wurtz-stannite Cu₂FeSiS₄, spins up-up-down-down by WC => magnetic moment per atom 0.0 Bohr magnetons per atom
Ag₃TlGa₂S₆ (I4̄) by HSEsol => theoretical bandgap 1.4 eV
Au6ZnGa (P-6m2) by PBEsol => cell volume per atom 17 Å3/atom
Cr₄Mo₃ (C2/m), +2.25% biaxial strain in the (001) plane, other dimensions held by PBEsol => N(E) within ~0.2 eV of E_F 0.787 states/eV per atom, E_strained − E_unstrained 23.45 meV/atom, average in-plane stress (tensile positive) 12.83 GPa